First-principles data

Compound & Symmetry & Case & Functional & Remark & Calculated energy gap [eV] & experimental value \\
\hline
LaMoN$_{3}$ & P2$_{1}$/m, #11 & - & PBEsol0 & - & 3.04 & - \\
As$_{2}$BaH$_{8}$ & C2/m, #12 & - & rev-vdW-DF2 & - & 1.55 & - \\
C$_{5}$H$_{3}$Cl$_{2}$HgI$_{2}$P & C2/c, #15 & - & r²SCAN+D3(BJ) & - & 2.21 & - \\
CdHg$_{4}$STe$_{4}$ & Imm2, #44 & - & DFT (r2SCAN) & - & 0.00 & - \\
Ga$_{5}$InPSb$_{5}$ & P3m1, #156 & - & DFT (PBEsol) & - & 0.00 & - \\
Mn$_{4}$Ti$_{5}$W & P4/mmm, #123 & under 12 GPa pressure & hybrid DFT (HSE06) & - & 0.00 & - \\
lanthanum ferrite & P4/mbm, #127 & - & hybrid DFT (HSE06) & doubtful & 1.40 & - \\
Se$_{12}$WY$_{6}$ & R-3, #148 & - & B3PW91 & - & 1.12 & - \\
MoRh & P4/mmm & - & hybrid DFT (HSE06) & - & 0.00 & MoRh (phase not stated): band gap 0 eV (a metal, no gap) \\
Hf$_{4}$S$_{3}$Se$_{5}$ & Pm, #6 & Pm-ordered, unlike-pair fraction 50% & optB86b-vdW & - & 0.42 & - \\
Co$_{3}$MnPd & Imm2, #44 & under biaxial strain of -3.6% in the (010) plane & hybrid DFT (HSE06) & - & 0.00 & - \\
M-carbon (C) & - & - & GFN1-xTB (tight binding) & - & 5.48 & C (phase not stated): band gap 5.2 eV \\
Hg$_{4}$STe$_{4}$Zn & Imm2, #44 & - & DFT (r2SCAN) & - & 0.00 & - \\
Zr3S3Se2Te & P3m1 & +1.6% biaxial strain in the (0001) plane, other dimensions held & HSE06+D3(BJ) & - & 0.00 & - \\
Co$_{3}$Ge & Fm-3m, #225 & - & HSE03 & - & 0.00 & - \\
sodium tin trichloride & P1, #1 & in the unit cell of AgSnCl$_{3}$ & WC & - & 2.79 & - \\